First-principles data

| Compound | Space group | System | lab value | Functional | Result |
|---|---|---|---|---|---|
| potassium iodide | No. 225 | on the r2SCAN+rVV10 structure | band gap 6.3 eV (rocksalt, 80 K, direct, Γ15(3/2)-Γ1 interband threshold, optical absorption) | G0W0 from HSE06 | computed minimum vertical gap between the valence and conduction bands 6.76 eV |
| EuLiPSe4 | No. 40 | - | - | r²SCAN+D4 | spin moment per Eu atom 6.84 μ_B |
| mullite-type Mn2BiO5 | - | - | band gap 1.2 eV (approximate value) | HSE06 | computed minimum vertical gap between the valence and conduction bands 2.92 eV |
| potassium trimolybdate | No. 15 | - | - | HSE06 | computed minimum vertical gap between the valence and conduction bands 5.03 eV |